Calculated properties

1. ScZrW2MoC5 (#31), dilute Cu impurity: DFT-r2SCAN dissolution energy of copper 3.00 eV, Cu solution enthalpy at saturation 3.00 eV, misfit volume of Cu 8.4 Å^3
2. In2SiO4F2 (#62): DFT-r2SCAN bulk modulus 146 GPa
3. chalcopyrite LiInSe2, (110) surface plane, against: water: HSE06, as a correction to r2SCAN+rVV10 HSE06 ionization potential 6.60 eV, E_vac − EC (HSE06) 3.88 eV
4. IrGeAs (Pmn21): DFT-r2SCAN modulus of rigidity (G) 112 GPa, E-modulus 275 GPa
5. KNi4O8 (R-3m): r2SCAN+U E_form -0.98 eV/atom
6. CsSnSe2S (#2): HSE06 with spin-orbit coupling Eg,dir − Eg (HSE06+SOC) 0.33 eV, Eg(HSE06) − Eg(HSE06+SOC) 0.01 eV
7. ordered ZrGe0.5Si0.5Se (#115): DFT-r2SCAN volume 18.9 Å^3/atom
8. Fe4AlSi3 (R3): DFT-r2SCAN E_form -0.26 eV/atom
9. potassium indium selenide (KInSe2) (#140): DFT-r2SCAN hydrogenic donor binding energy 51.09 meV, donor Bohr radius 15.8 angstrom, ε_static (point-charge screening) 9.1
10. ZrAu (P4/mmm): DFT-r2SCAN magnetic moment 0.00 μB/atom
11. silver titanium sulfide (Ag4Ti3S8) (#156): r2SCAN+rVV10 E_form -0.84 eV/atom
12. copper titanium oxide (Cu2Ti3O7) (#14): DFT-r2SCAN E_form -2.56 eV/atom
13. CaLaAsTe (#160), neutral vacant Te site (VTe): r2SCAN+rVV10 change in total cell magnetization due to one vacancy 1.01 μB
14. Ba3Sr2Sc4NbO13 (#123): DFT-r2SCAN surface energy of the most stable facet and termination 0.44 J m⁻², work function of the most stable termination of the lowest-energy surface 1.18 eV
15. calcium scandium oxide (Ca3Sc4O9) (#12): DFT-HSE06 volume 12.1 Å^3/atom
16. Ti2Fe4AlSiH (#47), (100) surface plane, spin polarization neglected: DFT-PBEsol surface formation energy 2.65 J m⁻²